First-principles data

MgHg2Te3 in Cc, interstitial Ag; r2SCAN+rVV10 (remark: in a cell of 12 atoms, may include the filling of a band); binding energy of one added Ag atom -1.32 eV
trigonal ScSiTe in P3̄m1; DFT-r2SCAN; shear modulus 15 GPa; Young's modulus 40 GPa
Tl2Pb2O3 in R-3m; vdW-DF3-opt2; volume 20.3 Å³/atom
ZnGa6SnAs8 in F-43m; r2SCAN+rVV10; shear modulus 44 GPa; Young's modulus 109 GPa
orthorhombic Ti₄Nb₂V₂Re₄Hg₃ in Cmmm; DFT-r2SCAN; bulk modulus 157 GPa
orthorhombic ZnGa₂SiN₄ in Pmn2₁; r2SCAN, without spin-orbit coupling, averaged at 300 K, over all directions; mean hole mass 1.39 mₑ
Cu2SiSe3 in Cmc21; DFT-r2SCAN; density 5.25 g/cm³; energy above competing phases 22 meV/atom; cohesive energy 3.69 eV/atom [experiment: Cu2SiSe3 (β, monoclinic, Cc): density 5.15 g/cm³]
tetragonal Rh₂FeGa in P4/mmm; DFT-r2SCAN; bulk modulus 218 GPa